At the r²SCAN level, the (110) surface of Hf3FeRh2 [P4/mmm] (8.8 Å film) (remark: doubtful) shows a work function of 4.14 eV.
According to HSEsol, the (100) surface of Au4Ag3In2 [C2/m] (8.8 Å film) has a work function of 4.30 eV.
According to HSE, the (110) surface of Cs2TlMnCl6 [Fm-3m] (14.9 Å film) has a work function of 6.05 eV.
At the GGA-PBEsol level, the (100) face of Hf4CN [#109] (film thickness 7.5 Å) shows a work function of 3.56 eV.
According to vdW-DF2, the (001) face of YRu4P2 [#136] (film thickness 9.4 Å) has a work function of 4.15 eV.
According to r²SCAN, the (001) face of BaIrAs2 [#63] (film thickness 4.5 Å) has a work function of 2.85 eV.
According to r²SCAN, the (110) face of MgAg2Zn [#225] (film thickness 9.0 Å) has a work function of 4.34 eV.
According to BLYP, the (001) face of Rh2WO6 [#136] (film thickness 9.0 Å) has a work function of 4.08 eV.
At the GGA-PBEsol level, the (001) face of TaRhSi [#62] (film thickness 10.9 Å) shows a work function of 4.30 eV.
According to HSE, a (101)-oriented slab of LaPdBi2 (around 8 Å in thickness, indices relative to the ordered structure's axes, outermost Bi exchanged for Pb) has a work function of 4.18 eV.
According to HSE, the (100) face of YFePdSi2 [#119] (film thickness 7.9 Å) (remark: doubtful) has a work function of 4.17 eV.
At the r2SCAN+SOC level, the (110) face of Sr3CaZn2 [#99] (film thickness 8.1 Å) shows a work function of 2.74 eV.
At the vdW-DF3-opt2 level, the (001) face of TiNb5Mo6 [#71] (film thickness 13.5 Å) shows a work function of 4.78 eV.
According to DFT-LDA, the (0001) surface of Fe2Co2Al [R-3m] (12.4 Å film) has a work function of 4.38 eV.
According to r2SCAN+SOC, the (10-10) face of Nb2RuAl3 [#194] (film thickness 13.4 Å) has a work function of 4.08 eV.
At the HSE level, the (101) face of Mn3B2 [#127] (film thickness 7.7 Å) (remark: doubtful) shows a work function of 4.11 eV.
According to optB88-vdW, the (100) face of PtNi2Ga [#119] (film thickness 3.7 Å) has a work function of 4.84 eV.
According to OFR2, the (11-20) face of Ni2SnSb [#187] (film thickness 9.8 Å) has a work function of 4.61 eV.
At the DFT-LDA level, the (110) face of ZrPd2In [#123] (film thickness 7.2 Å) shows a work function of 4.18 eV.
According to DFT-LDA, the (100) face of TiV2Mn [#71] (film thickness 7.3 Å) has a work function of 3.69 eV.
At the OFR2 level, the (10-10) face of CaCu2Ge [#194] (film thickness 10.7 Å) shows a work function of 3.25 eV.
At the r²SCAN level, the (001) face of VCr3 [#63] (film thickness 6.0 Å) shows a work function of 4.92 eV.
According to HSE, the (100) face of Hf2Co2In [#127] (film thickness 3.5 Å) has a work function of 3.49 eV.
At the r²SCAN level, the (101) face of HfTi3Mn2 [#123] (film thickness 5.7 Å) (remark: doubtful) shows a work function of 3.75 eV.
At the HSE level, the (010) face of CuPtSb [#64] (film thickness 12.0 Å) shows a work function of 4.82 eV.
At the OFR2 level, the (110) face of Zr3ZnIn2 [#123] (film thickness 8.7 Å) shows a work function of 3.84 eV.
At the r²SCAN level, a (110) film of MgPd2Cu (about 11 Å thick, with Al for the outermost Cu) shows a work function of 4.34 eV.
At the DFT-LDA level, the (11-20) surface of CoNi [P-6m2] (6.1 Å film) shows a work function of 4.86 eV.
According to r2SCAN-L, the (100) face of Cu5Ge [#65] (film thickness 7.3 Å) has a work function of 4.56 eV.
At the r²SCAN level, the (110) surface of CoV [Pm-3m] (8.1 Å film) (remark: doubtful) shows a work function of 4.37 eV.
At the WC level, the (100) face of Ag2Al [#129] (film thickness 7.1 Å) shows a work function of 4.05 eV.
According to r2SCAN+SOC, the (001) face of Zr2TiRh3 [#71] (film thickness 7.3 Å) has a work function of 3.81 eV.